formula; space group; system; theory; remark; result; observed
HfZrO4; Pmmn, #59; under uniaxial strain of -1.6% in the [100] direction; GGA-PBEsol; -; electron effective mass 0.91 electron masses; -
GaN; P63/mmc, #194; -; rev-vdW-DF2; -; theoretical band gap 1.32 eV; GaN (phase not stated): band gap = 3.5 eV (1.6 K)
Cs2CuF4; I4/mmm; -; GGA-PBEsol; -; "spin polarisation near the Fermi level -98.44 %; largest spin moment on one atom 0.699 μB"; -
CdPbO2; P4mm; -; LDA; doubtful; hole mass (harmonic mean over directions) 0.819 m_e; -